Calculated properties

We ran MACE-MPA-0 (machine-learned potential) on TiZrMoSi6 [P2] and found that its formation energy is -0.5 eV per atom. When Ta5W [P-3m1] is calculated with LDA, the density of states within about 0.2 eV of the Fermi level is 1.065 states/eV per atom. When Be2Sn2PAs3 [C2] ((001) in-plane biaxial strain of -1.5%) is calculated with mBJ, the computed smallest direct gap is 1.364 eV. We ran WC on Ni3InSn2 [P6/mmm] ((0001) plane strained biaxially by +3%, remaining dimensions unchanged) and found that its density of states within about 0.2 eV of the Fermi level is 0.395 states/eV per atom. We ran LDA on TaAu [P4/nmm] (remark: doubtful) and found that its mean Fermi velocity is 5.085 10⁵ m/s. We ran PET-OMAD-S (machine-learned potential) on CdInPSe [R3m] and found that its shear modulus (Hill average) is 23.50 GPa, its Young's modulus (Hill average) is 62.02 GPa, its elastic constant C11 is 94.06 GPa, its elastic constant C12 is 39.75 GPa, its elastic constant C13 is 36.10 GPa and its elastic constant C33 is 103.2 GPa. When Sc2TiN3 [Immm] is calculated with HSE06, the volume is 11 Å³ per atom. We ran LDA on Sr3BPO3 [P63/mmc] and found that its computed smallest direct gap is 2.132 eV.